First-principles data

Within r²SCAN molecular dynamics, one impact of a neutral 5 eV Cl atom on pristine TiN(100) (normal incidence, aimed 0.1 Å from the highest Ti atom, along a line passing 0.10 Å from Ti 0.2 Å below the top and 0.10 Å from N 2.2 Å below the top, slab at 0 K, depths measured down from the host's highest atom, negative above it) (remark: the total energy wasn't well conserved; one trajectory, not a mean) is found to have a potential energy gain after 76.1 fs of -0.72 eV, a potential energy gain after 97.8 fs of 0.18 eV, a potential energy gain after 170.7 fs of 1.82 eV, a potential energy gain after 223.6 fs of -0.73 eV, a potential energy gain after 292.1 fs of -0.72 eV and a potential energy gain after 367.6 fs of -1.49 eV.